Computed values

compound	symmetry	functional	average volume per atom [Å³ per atom]
ZrVNi4Ga2	P4/mmm	PET-OMat-S (machine-learned potential)	13.2
CoNi2Ga6	P-3m1, no. 164	DFT (PBEsol)	14.7
Mn2AlCoC4	C2, no. 5	MACE-MPA-0 (machine-learned potential)	10.1
ZrPd4Zn5	P4/mmm, no. 123	MACE-MPA-0 (machine-learned potential)	15.3
ordered In0.25Al0.75Sb	P1, no. 1	hybrid DFT (HSE06)	30.7
Cs3KAg2SbAs	Pm	DFT (PBEsol)	36.2
Hf2ZrNi2Pd2As4	Fmm2, no. 42	DFT (PBEsol)	18.3
Zr4NiBi2	I4/mcm, no. 140	MACE-MPA-0 (machine-learned potential)	23.2